Computed values

Crystal	Space group	Case	Functional	Remark	Substitutional energy [eV]
Co2CuHf3	P4/mmm	Cd-on-Cu substitution (CdCu), 1 in 4	r2SCAN+rVV10	doubtful: it includes the strain energy of another functional's geometry	-1.7
O5SiZn2	Cm	Cu-on-Zn substitution (CuZn), 1 in 8	PBEsol	-	2.4
In2Mg5Sr	Immm	Ge-on-In substitution (GeIn), 1 in 6	PBEsol	-	-0.4
N3NbTa2	P6_3/mmc	Ti-on-Ta substitution (TiTa), 1 in 16	HSE06	-	-1.0
Cu2Sc3Zn3	P-62m	Hg-on-Zn substitution (HgZn), 1 in 9	MACE-MPA-0 (machine-learned potential)	-	-0.1
HfPtSi	Pnma	Ge-on-Si substitution (GeSi), 1 in 8	PBEsol	-	0.6
B2CoMn2	Cmmm	Al-on-Co substitution (AlCo), 1 in 6	PBEsol	-	-0.4
MoS3Se7Ta4	Cm	N-on-S substitution (NS) (site 1 of 3), 1 in 9	r2SCAN+D3(BJ)	-	1.6